Calculated properties

According to r²SCAN + SOC, thallium niobium oxide (Tl3NbO4) (Imm2) has a valence spin splitting of 0.00 meV, a valence spin splitting coefficient α of 0.06 eV Å and a conduction spin splitting of 60 meV.